At the r²SCAN level, K2LiInAs2 in Cmce shows a ρ_calc of 3.61 g/cm³, an energy relative to the most stable decomposition products of -73 meV per atom and a cohesive energy of 2.63 eV/atom.
At the r²SCAN level, SrAg2SiS4 in I222 shows a ρ_calc of 4.34 g/cm³, an energy relative to the most stable decomposition products of -15 meV per atom and a cohesive energy of 4.02 eV/atom. As measured, SrAg2SiS4 (tetragonal, I-42m) has a density of 4.379 g/cm³ (X-ray density).
According to r²SCAN, YPt7Sb2 in I4/mmm has a ρ_calc of 15.24 g/cm³, an energy relative to the most stable decomposition products of 12 meV per atom, a cohesive energy of 5.53 eV/atom and an electronic DOS g(EF) of 0.27 per eV per atom.
At the r2SCAN+U level, GaVF6 in R-3 shows a ρ_calc of 4.05 g/cm³ and an energy relative to the most stable decomposition products of 0 meV per atom.
According to r²SCAN, MgPd6Tl in Fm-3m has a ρ_calc of 11.31 g/cm³, an energy relative to the most stable decomposition products of 30 meV per atom, a cohesive energy of 3.88 eV/atom and an electronic DOS g(EF) of 0.89 per eV per atom.
According to r²SCAN, Y8Sc7Ga in P-6m2 has a ρ_calc of 4.03 g/cm³, an energy relative to the most stable decomposition products of 133 meV per atom, a cohesive energy of 3.97 eV/atom and an electronic DOS g(EF) of 0.93 per eV per atom.
At the r²SCAN level, Na6CdCl8 in Fm-3m shows a ρ_calc of 2.51 g/cm³, an energy relative to the most stable decomposition products of -6 meV per atom and a cohesive energy of 3.15 eV/atom.
According to r²SCAN, HfZr3N4 in P-3m1 has a ρ_calc of 8.80 g/cm³, an energy relative to the most stable decomposition products of 0 meV per atom, a cohesive energy of 7.28 eV/atom and an electronic DOS g(EF) of 0.08 per eV per atom.
At the optB86b-vdW level, MgPd2In2 in P-3m1 shows a ρ_calc of 7.99 g/cm³, an energy relative to the most stable decomposition products of -4 meV per atom and an electronic DOS g(EF) of 0.35 per eV per atom.
According to rev-vdW-DF2, AgNO3 in R3c has a ρ_calc of 4.42 g/cm³ and an energy relative to the most stable decomposition products of -39 meV per atom. When AgNO3 (orthorhombic, Pbca) is measured, the density is 4352 kg/m³, or 4.352 g/cm³ (293 K).
According to r²SCAN, β-MnO2 in P42/mnm has a ρ_calc of 5.25 g/cm³, an energy relative to the most stable decomposition products of -98 meV per atom and a cohesive energy of 4.98 eV/atom. Measurements on MnO2 (P42/mnm) find a density of 5.08 g/cm³ (tetragonal, 298 K) and a cohesive energy of 4.4716 eV per atom (tetragonal, 0 K).
According to r2SCAN+rVV10, Sn6S5 in C2/m has a ρ_calc of 5.40 g/cm³, an energy relative to the most stable decomposition products of 152 meV per atom, a cohesive energy of 3.61 eV/atom and an electronic DOS g(EF) of 0.22 per eV per atom.
According to r²SCAN, Cu2ZnSiTe2Se2 in C2 has a ρ_calc of 5.54 g/cm³, an energy relative to the most stable decomposition products of 37 meV per atom and a cohesive energy of 3.28 eV/atom.
At the r²SCAN level, CuMn4GaS8 in F-43m shows a ρ_calc of 3.97 g/cm³, an energy relative to the most stable decomposition products of 26 meV per atom, a cohesive energy of 3.93 eV/atom and an electronic DOS g(EF) of 0.44 per eV per atom.
At the r²SCAN level, LiHfAu4 in C2/m shows a ρ_calc of 15.47 g/cm³, an energy relative to the most stable decomposition products of 25 meV per atom, a cohesive energy of 4.12 eV/atom and an electronic DOS g(EF) of 0.37 per eV per atom.
At the r²SCAN level, Ti2FeSi2 in C2/m shows a ρ_calc of 4.94 g/cm³, an energy relative to the most stable decomposition products of 60 meV per atom, a cohesive energy of 5.32 eV/atom and an electronic DOS g(EF) of 0.42 per eV per atom.